DFT results

According to HSE06, HfCuSiAs (100) in P4/nmm (3.6 Å film) has a DOS near EF (about ±0.2 eV) of 0.238 states/eV per atom. According to HSE06, a neutral Si vacancy (site 1 of 3) in Nb2WSi3C6 in P3m1 (48-atom cell, from the pure elements) (remark: doubtful: it includes the strain energy of another functional's geometry) has a ΔEf of 6.19 eV.